[DFT (r2SCAN)] Ba2OS in Pnma: theoretical density = 4.85 g cm⁻³, cohesive energy E_c = 5.03 eV per atom
[DFT (r2SCAN)] Pd2CdCuO4 in P42/mmc: average volume per atom = 11.5 Å^3/atom
[DFT (r2SCAN)] Eu2C6HS in R3m: shear modulus of elasticity = 76 GPa, Young modulus = 183 GPa
[a test of r2SCAN+U+rVV10's magnetic order (no splitting calculated)] CrCs2Cl4F2 in C2/m: HSE06 mean altermagnetic band splitting = 0.000 eV
[DFT (r2SCAN)] AgMn2Li4As3 in Imm2: theoretical density = 4.59 g cm⁻³, formation energy with respect to competing phases = 11 meV atom⁻¹, cohesive energy E_c = 3.03 eV per atom
[hybrid DFT (HSE06)] Hg2IBr3 in Pmc21: theoretical bandgap energy = 3.09 eV
[DFT (PBE)] IrMgLaSi2 in I4/mmm: theoretical density = 6.80 g cm⁻³, formation energy with respect to competing phases = 14 meV atom⁻¹, cohesive energy E_c = 5.21 eV per atom, DOS(E_F) = 0.43 per eV per atom
[hybrid DFT (HSE06)] Ta2CdO6 in P42/mnm: theoretical E_g^dir = 4.27 eV